Al4NiSi2Sr (0001) surface (R-3m), no spin by r2SCAN meta-GGA → work function 2.17 eV
GaHfRu2 (110) surface (Fm-3m) by r2SCAN meta-GGA → work function 4.42 eV
CuHfZr (010) surface (C2/m) by r2SCAN meta-GGA → work function 3.53 eV
CdGaHg2Mg4 (301) surface (I4/mcm) by r2SCAN meta-GGA → work function 3.97 eV
Cu2FeGdNi2 (221) surface (Cmmm) by r2SCAN meta-GGA → work function 3.90 eV
BaGe2Rh3 (11-21) surface (P6/mmm) by r2SCAN meta-GGA → work function 3.64 eV
HfTi2Nb6Mo (R-3m), (0001) surface by r2SCAN meta-GGA → work function 3.42 eV
Mo2Tc (103) surface (I4/mmm) by r²SCAN+rVV10 → work function 4.77 eV
Sr3BiF4 (P4/mmm), (100) surface by r2SCAN meta-GGA → work function 1.89 eV
O16Ru7Ti (100) surface (Immm) by r2SCAN meta-GGA → work function 5.77 eV
Ba2NbO6Ti (211) surface (Fm-3m) by r2SCAN meta-GGA → work function 2.75 eV
RuSc2Tc3 (21-30) surface (P63/mmc) by r2SCAN meta-GGA → work function 3.81 eV
Au2Hg3 (210) surface (P4132) by r2SCAN meta-GGA → work function 4.44 eV
Na2Pt3Sb (10-17) surface (R-3m) by r2SCAN meta-GGA → work function 3.86 eV
InTe (11-22) surface (P63/mmc) by r²SCAN+rVV10 → work function 4.56 eV
Hf2Ta6MoSn3 (Cccm), (101) surface by r2SCAN meta-GGA → work function 3.94 eV